DFT results

formula, space group, case, functional, remark, ¹⁷⁷Hf isotropic hyperfine parameter a_iso [MHz], dipolar ¹⁷⁷Hf hyperfine coupling constant T (A∥ = a_iso + 2T) [MHz]
HfZrO4, #7, "F-Y pair (FO–YZr), polar orthorhombic phase, Hf and Zr in alternate (001) planes, charge -1, spin 1/2, on the O site with 1 Hf and 2 Zr at a mean 2.11 Å, about C1 symmetry, nucleus: Hf with 7 O at 2.06 to 2.23 Å, 3.39 Å from the atom with the most spin", r2SCAN on HSE06 geometries, hardly checked against measurements for such a metal; this charge is never the stable one; the isotropic part lacks core polarization, 21.9, -0.82
HfSiO4, I41/amd, "La on Hf's site next to a vacancy of O, charge -2, spin 1/2, about Cs symmetry, nucleus: Hf with 8 O at 2.09 to 2.35 Å, 3.54 Å from the atom with the most spin", r2SCAN on HSE06 geometries, "hardly checked against measurements for such a metal; the orbital term is left out, and may be large; the isotropic part lacks core polarization", 10.5, -0.33
m-HfO2, -, "C-Nb pair (CO–NbHf), charge -2, spin 1/2, on the O site with 4 Hf at a mean 2.20 Å, about C1 symmetry, nucleus: Hf with 6 O at 2.06 to 2.27 Å and 1 C at 2.20 Å, 3.43 Å from the atom with the most spin", HSE06, hardly checked against measurements for such a metal; the isotropic part lacks core polarization, 14.9, -0.57
beta-Ga2O3, #12, "Fe-Hf pair (FeGa–HfGa), charge +1, spin 5/2, on the Ga site with 6 O at a mean 2.00 Å and the Ga site with 6 O at a mean 2.00 Å, about C1 symmetry, nucleus: Hf with 6 O at 2.01 to 2.15 Å, part of the defect, 3.13 Å from the atom with the most spin", r2SCAN on HSE06 geometries, hardly checked against measurements for such a metal; the isotropic part lacks core polarization, 1.72, 0.13